formula, space group, case, functional, largest spin moment on one atom [μB]
MnMg₂Se₃, "C2/m, No. 12", (100)-plane biaxial strain: +1%, LDA, 4.589
Mn₃Ba₂NaO₆, "Fmmm, No. 69", -, r2SCAN, 3.250
NiAs₂O₄, "P4₂/mbc, No. 135", -, LDA, 1.529
Mg16Sc6Co7, Fm-3m, -, PBE, 0.020